DFT results

Calculations on Li₂Zn₄Co₂Mn₃TiO₁₆ (space group #4) with r2SCAN+U yield a calculated bandgap energy of 2.03 eV.